DFT results

RPBE//rev-vdW-DF2 run on BH3(ad) on a Rh(111) slab preloaded with 1.9 acac ligands per nm², 1.57 nm² cell, acac: acetylacetonate (remark: the same calculation in rev-vdW-DF2 missed its lab check on clean surfaces; the clean surface's cell may differ in width) finished: change in adsorbate binding energy from the clean surface (positive = weakened, negative = strengthened) = 0.21 eV
rev-vdW-DF2 on r²SCAN+rVV10 geometries run on one F atom on free-standing pristine monolayer h-BN (remark: barely checked against measurements) finished: binding energy at the most stable site (relative to the free atom, positive if bound) = 2.08 eV, energy relative to ½ F2 (at its deepest site) = -0.91 eV
DFT (r2SCAN) run on a-InGaZnO4 (low density, 5.24 g/cc), Ga atom (bonded to 4 O; 2.76 Å from the defect) at an O vacancy (charge +2; the missing O was bonded to 2 Ga and 1 Zn; nearest metals Zn at 1.7 Å, Ga at 2.6 Å, Ga at 2.8 Å, Ga at 3.6 Å and Ga at 3.7 Å) (remark: such values missed their lab check; a learned potential made the glass; includes a lasting rearrangement of the glass) finished: ⁷¹Ga C_Q = 16.4 MHz, asymmetry parameter η of the electric field gradient tensor = 0.42
RPBE//rev-vdW-DF2 run on reaction Zn(C2H5)(acac)* → Zn(acac)* + C2H5* on Ru(0001), acac: acetylacetonate (remark: this method puts whole depositions too far uphill) finished: energy change of the surface reaction, each species adsorbed on its own = 0.07 eV
r²SCAN+rVV10 with HSE06 band edges run on α-Sb2Te3, C_i, growth conditions chosen to minimise the dopant's formation energy, C chemical potential 0 eV referenced to the element (remark: an unsure finite-size correction; a lower state may be missing; not checked against measurements) finished: defect formation energy ΔHD,q (q = +4, EF = EV) = 4.27 eV, defect formation energy ΔHD,q (q = -2, EF = EV) = 3.79 eV, formation energy (EF = Eg/2) = 3.36 eV
rev-vdW-DF2 run on clean Si0.25Ge0.75(001)-2×1, band of the symmetric Ge-H stretch of GeH3 bonded to Si (one mode per cell) at the reacting site after the step GeH4(g) → GeH3* + H* (at the two atoms of one dimer (bare Si and bare Si)), 2.5 nm² cell (remark: not checked against measurements; the product may have lower forms) finished: infrared intensity per cell for polarization perpendicular to the surface = 16 km/mol
PBEsol on rescaled r²SCAN geometries run on Mo (Im-3m), cleavage on the (100) plane, cut between atomic planes 1.58 Å apart (remark: not checked against measurements; may be of another magnetic state) finished: relaxed W_sep (1×1 cell, total for the two surfaces) = 7.18 J/m², unrelaxed cleavage energy (total for both faces) = 7.75 J/m², maximum traction under rigid separation (estimated at the r2SCAN peak-traction opening) = 43.1 GPa
HSE06-D3(BJ)//r²SCAN+rVV10 run on (10-14) facet of MgCl2, reaction Mg(HCOO)* + Cl* + HCOOH(g) → Mg(HCOO)2* + HCl(g) at a top Mg atom (originally bonded to 5 Cl), surface unit cell of 1.56 nm² (remark: not checked against measurements) finished: energy of reaction for ligand uptake = -0.08 eV
LAK on r²SCAN geometries run on amorphous In-Ga-Zn-O (In:Ga:Zn = 1:3:2), O atom (bonded to 2 Ga and 1 Zn at 1.83 to 1.90 Å), quenched structure 7, no defects (remark: such values missed their lab check; a learned potential made the glass) finished: ¹⁷O NMR quadrupolar coupling parameter C_Q = 4.51 MHz
LAK on r²SCAN geometries run on amorphous In-Ga-Zn-O (In:Ga:Zn = 1:2:1), In atom (bonded to 6 O; 4.00 Å from the defect) at interstitial H (charge -1; as a hydroxyl; nearest metals Ga at 2.5 Å, Ga at 2.6 Å, Ga at 2.9 Å, Ga at 3.0 Å and Zn at 3.2 Å) (remark: such values missed their lab check, which had only other elements; a learned potential made the glass; metals trap two of the electrons, and in HSE06 such forms are almost never as stable as charge +1) finished: C_Q(¹¹⁵In) = 103 MHz
optB88-vdW//r²SCAN+rVV10 run on amorphous WO3 with 4.1 OH per nm² (a model of tungsten's native oxide), reaction O-H* + HfCp2Cl2 → O-Hf(C5H5)2Cl* + HCl (HfCp2Cl2 = dichlorobis(cyclopentadienyl)hafnium), 1.46 nm² cell (remark: r2SCAN+rVV10 missed its lab check on barriers; a lower path may exist; a structure isn't fully relaxed; one patch of a glass that a learned potential made) finished: Ea from the adsorbed state = 0.66 eV, transition-state level, with the zero of energy at the separated reactants = -0.50 eV
CCSD(T)//ωB97X-D3(BJ) run on gaseous MnF2, name: manganese difluoride (remark: not checked against measurements; spin-contaminated) finished: EA (vertical) = 0.99 eV, adiabatic electron affinity (AEA) = 1.00 eV, anion VDE = 1.05 eV
LAK on r²SCAN geometries run on amorphous In-Ga-Zn oxide (In:Ga:Zn = 5:1:3), O atom (bonded to 3 In and 1 Zn; 2.56 Å from the defect) (the lower in coupling of 2 such) at interstitial H (charge -1; as H on metal; nearest metals In at 1.9 Å, In at 1.9 Å, In at 2.5 Å, In at 2.8 Å and Zn at 3.3 Å) (remark: such values missed their lab check; a learned potential made the glass; usually not the lowest form at this charge) finished: ¹⁷O NMR quadrupolar coupling parameter C_Q = 1.28 MHz
scalar-relativistic ωB97M-V run on free pair of neutral palladium and thallium atoms, lowest-lying state found, measured from the free-atom dissociation limit (remark: not checked against measurements; lacks spin-orbit coupling, which matters here) finished: interaction energy at a separation of 1.8 Å = 8.127 eV, interaction energy at a separation of 2 Å = 1.901 eV, interaction energy at a separation of 2.2 Å = -0.583 eV, interaction energy at a separation of 2.4 Å = -1.429 eV
hybrid DFT (HSE06) run on HfZrO4 (Pc), interstitial H, polar orthorhombic phase, Hf and Zr in alternate (001) planes, charge 0, spin 1/2, about C1 symmetry, nucleus: Hf with 7 O at 2.04 to 2.31 Å and 1 H at 2.41 Å, 3.37 Å from the atom with the most spin (remark: hardly checked against measurements for such a metal; this charge is never the stable one; the isotropic part lacks core polarization) finished: Hf-177 isotropic HFCC = -9.76 MHz, ¹⁷⁷Hf anisotropic hyperfine parameter b (A∥ = a + 2b) = 1.16 MHz
DFT (r2SCAN) run on NbP (#109), isolated 0.67 nm thick (100) slab, number of atomic layers N = 4 (remark: not checked against measurements) finished: E − E_bulk per atom at 0 K = 0.806 eV atom⁻¹, effective surface energy γ_eff at 0 K (excess energy per nominal area) = 2.69 J/m²
transition-state theory on rev-vdW-DF2//r²SCAN+rVV10 run on Si(001)-(2×1):H surface, apart from the reacting sites, reaction SbH3(g) → SbH2* + H* (dissociative adsorption; SbH2 goes to the Ge atom and H to the Si atom) at the two atoms of one dimer (bare Si and bare Ge), surface cell area 2.36 nm² (remark: r2SCAN+rVV10 missed its lab check on barriers) finished: base-10 logarithm of the per-site rate (s⁻¹, per free site) of barrier crossing from the gas at 1 Torr and 400 °C = 4.5, base-10 logarithm of the per-site rate (s⁻¹, per free site) of barrier crossing from the gas at 1 Torr and 600 °C = 3.9, base-10 logarithm of the per-site rate (s⁻¹, per free site) of barrier crossing from the gas at 1 Torr and 800 °C = 3.6, base-10 logarithm of the per-site rate (s⁻¹, per free site) of barrier crossing from the gas at 1 Torr and 1000 °C = 3.4, log10(k/s⁻¹) from the adsorbed state at 400 °C = 10.1, log10(k/s⁻¹) from the adsorbed state at 600 °C = 10.5
DFT (r2SCAN) run on Si•(Si₂O) dangling bond near the SiO2/Si0.75Ge0.25(001) interface with the Si0.75Ge0.25 held to the Si in-plane lattice, 0.7 Å into the Si0.75Ge0.25 from interface 2, total charge 0, reaction: Si-H + HF → Si-F + H2 (remark: one path at one site in one model; an end point may not be fully relaxed; not checked against measurements) finished: initial-state energy relative to the isolated neutral passivated site and gas-phase HF = 0.00 eV, transition-state energy ETS referenced to the isolated neutral passivated dangling bond and HF(g) = 1.23 eV, reaction energy ΔEr with non-interacting reactants and non-interacting products = -1.13 eV
DD-PBE0 on HSE06 geometries run on monoclinic HfO2 (P21/c), As on O's site, charge 0, spin 1/2, on the O site with 3 Hf at a mean 2.08 Å, about C1 symmetry, nucleus: O with 3 Hf at 2.06 to 2.14 Å, 3.14 Å from the atom with the most spin (remark: this charge is never the stable one) finished: isotropic ¹⁷O hyperfine constant A_iso = -10.1 MHz, A_dip(¹⁷O) (A∥ = A_iso + 2A_dip) = -3.36 MHz, CQ(¹⁷O) = -0.82 MHz, Voronoi atomic spin population ρ = 0.032 electrons
DFT (r2SCAN) run on 0.781 at.% Ga-substituted Ge (Fd-3m, impurity density 3.4×10²⁰ cm⁻³), periodic dopants in the neutral charge state, undoped r2SCAN lattice vectors, spin-orbit effects omitted, bottom of the conduction band taken at L (remark: the same calculation in HSE06 missed its lab check; the band edge that is followed isn't the host's outermost in this method) finished: theoretical energy gap change due to doping, between the band edges of host character = -0.021 eV
optB88-vdW//rev-vdW-DF2 run on Ni2Si (#62), (011) facet, outer planes as cut: Si2/Si2/Ni2/Ni2 at depths of 0.0/0.9/1.1/1.9 Å, axes: 5.0 × 3.7 × 7.0 Å (remark: not checked against measurements) finished: γ_surf (at mid-range chemical potentials) = 2.2 J/m²
r²SCAN-D4//ωB97X-D3(BJ) run on VBr2⁻ + Br dissociation channel of electron attachment to an isolated VBr3 molecule (remark: not checked against measurements) finished: thermochemical threshold at 0 K = 1.40 eV
r²SCAN+rVV10 run on H-covered GaN(000-1), reaction In(CH3)3(g) + H* → In(CH3)2* + CH4(g) (exchange with a surface group; the molecule's C atom bonds to the surface group's H atom, and the rest of the molecule stays on the surface) at a surface N atom, H on three top atoms in four, 1.05 nm² cell finished: R(C-H) in the transition-state geometry, new bond = 1.31 angstrom, transition-state interatomic distance of the In–C bond broken in the reaction = 2.55 angstrom, transition-state interatomic distance of the N–H bond broken in the reaction = 1.46 angstrom, lower bound on the size of the imaginary frequency along the reaction coordinate at the TS = 1156 1/cm
r²SCAN molecular dynamics run on N4Si3, N PKA, β-Si3N4 structure, PKA off the threefold axes with 3 Si neighbors, 182-atom supercell, 0 K, recoil direction ~3° from [11-20] and 60° from the direction to a bonded neighbor, impact parameter 1.4 Å with the N atom 2.5 Å ahead, single trajectory, PKA energy 24.8 eV finished: kinetic energy of the primary knock-on atom at 2.43 fs = 22.48 eV, kinetic energy of the primary knock-on atom at 3.66 fs = 20.57 eV, kinetic energy of the primary knock-on atom at 5.58 fs = 17.92 eV, kinetic energy of the primary knock-on atom at 7.63 fs = 15.51 eV, kinetic energy of the primary knock-on atom at 11.4 fs = 10.55 eV, kinetic energy of the primary knock-on atom at 17.85 fs = 7.72 eV
transition-state theory on HSE06-D3(BJ)//r²SCAN+rVV10 run on Cu2O(100) with 5.6 bridging OH per nm² (a model of copper's native oxide), HfI4 adsorbed, 1.43 nm² cell (remark: not checked against measurements; includes a rearrangement of the surface) finished: Arrhenius Ea for molecular desorption at 250 °C = 2.21 eV, log10 of the molecular desorption rate constant in s⁻¹ at 150 °C = -8.4, log10 of the molecular desorption rate constant in s⁻¹ at 250 °C = -3.4, log10 of the molecular desorption rate constant in s⁻¹ at 350 °C = 0.0, log10 of the molecular desorption rate constant in s⁻¹ at 450 °C = 2.4
a collision-limit estimate on ωB97M-V//PBE0-D3(BJ) run on gas-phase reaction AlH2(NiPr2) → AlH2 + NiPr2 (remark: not checked against measurements) finished: log10 of the upper-bound first-order rate constant (s⁻¹) in the high-pressure limit at 200 °C = -24.5, log10 of the upper-bound first-order rate constant (s⁻¹) in the high-pressure limit at 300 °C = -16.9, log10 of the upper-bound first-order rate constant (s⁻¹) in the high-pressure limit at 400 °C = -11.6
RPBE ΔSCF on r²SCAN+rVV10 geometries run on clean Si-Co-Si trilayer-terminated CoSi2(111), Al atom (bonded to 3 C, and to Si and Co of the surface) of intact adsorbed AlEt3, adsorption density 0.91 nm⁻² (remark: its lab check passed, but had no case like this; its calibration, in a metal, may not carry over; at best metastable, as a reacted form is lower) finished: Al 2p3/2 core-level binding energy (CLBE, Fermi-level reference, aligned to one measured peak) = 72.55 eV
ωB97M-V//ωB97X-D3(BJ) run on the gas-phase dissociation AlMe(hfac) → Al(hfac) + CH3, hfac: hexafluoroacetylacetonato (remark: not checked against measurements) finished: BDE at 0 K = 3.00 eV
ωB97M(2)//PBE0-D3(BJ) run on gas-phase reaction Os(PF3)5 → Os(PF3)4 + PF3 (remark: this method missed its lab check) finished: bond dissociation enthalpy, ΔH_298 = 222.7 kJ mol⁻¹
ωB97M-V/SMD//B3LYP-D4 with no outer waters run on aqueous [Cd(OH)(H2O)5]⁺, octahedral, singlet finished: Cd–hydroxido Wiberg BO = 0.25, lowest Cd–OH2 Wiberg bond index = 0.08, maximum Cd–OH₂ Wiberg bond index = 0.10
B2GP-PLYP-D3(BJ)//ωB97X-D3(BJ) run on gas-phase dissociative electron attachment e⁻ + OsMe4 → OsMe3⁻ + CH3 (remark: not checked against measurements) finished: thermochemical threshold at 0 K = 2.12 eV
ωB97M-V//ωB97X-D3(BJ) run on gaseous Ir((CH3)3CNH)F5 (remark: spin-contaminated) finished: multiplicity of the electronic ground state = 2